## BaPbF$_6$ (C2/m)
r2SCAN+rVV10 results
computed band gap E$_g$: 3.5 eV

## SbI$_3$ (Cc), start: r²SCAN
GW (G₀W₀@r2SCAN) results
computed band gap E$_g$: 2.5 eV
experiment: SbI3 (R-3): band gap 2.3 eV

## Sr2CoH6I (R3m)
HSE06 hybrid DFT results
computed band gap E$_g$: 4.4 eV

## KTlTe2 (P63/mmc)
HSE06 hybrid DFT results
computed band gap E$_g$: 1.4 eV

## NaAlTe$_2$ (Pna2$_1$)
DD-RSH-CAM with spin-orbit coupling results
computed band gap E$_g$: 3.2 eV

## HfOS (R$\bar{3}$m)
HSE06 hybrid DFT results
computed band gap E$_g$: 3.4 eV

## Mn3SeS2 (Immm)
HSE06 hybrid DFT results
computed band gap E$_g$: 2.5 eV

## TlBa2TaO6 (I4/m)
HSE06 hybrid DFT results
computed band gap E$_g$: 3.8 eV

## Mg$_4$HgO$_5$ (R$\bar{3}$m)
HSE06 hybrid DFT results
computed band gap E$_g$: 2.6 eV

## CsScP$_2$O$_7$ (R3m)
HSE06 hybrid DFT results
computed band gap E$_g$: 6.3 eV

## LuInS$_2$ (R$\bar{3}$m)
HSE06 hybrid DFT results
computed band gap E$_g$: 1.2 eV

## ThRuH$_3$ (Pm$\bar{3}$m)
DFT (PBE) results
computed band gap E$_g$: 0.0 eV

## Al$_4$Sb$_2$O$_9$ (P$\bar{3}$)
HSE06 hybrid DFT results
computed band gap E$_g$: 4.3 eV

## ScPd3Ag (Cmmm)
r2SCAN meta-GGA results
computed band gap E$_g$: 0.0 eV

## Rb2MoSe4 (Pnma)
an optimally tuned hybrid with spin-orbit coupling results
computed band gap E$_g$: 2.0 eV

## RbAsF$_6$ (R$\bar{3}$)
HSE06 hybrid DFT results
computed band gap E$_g$: 8.3 eV